Computed values

According to PBEsol, Tl2TaCl6 [P-3m1] has a V/N of 26.2 Å³ per atom.

At the EAM (force field) level, TiW₅PtAl [Pmm2] shows a V/N of 16.9 Å³ per atom.